DFT results

| crystal | space group | system | theory | theoretical VBM–CBM gap [eV] |
|---|---|---|---|---|
| Nb$_{3}$Ir$_{4}$Zn | P4/mmm | (110) surface, film 8.1 angstroms in thickness | HSE12 | 0.0 |
| Pd$_{2}$GeSi | P4mm | (110) surface, film 4.8 angstroms in thickness | HSE06 | 0.0 |